First-principles data

monoclinic ZrO2 (space group P21/c), La on Zr's site next to interstitial H, charge +1, spin 1/2, about C1 symmetry, nucleus: Zr with 7 O at 2.03 to 2.32 Å, 3.95 Å from the atom with the most spin by PBEsol on HSE06 geometries (remark: a lower, rearranged state exists) → ⁹¹Zr quadrupole coupling constant CQ 23.7 MHz, integrated spin magnetization in the atom's Voronoi volume 0.007 electrons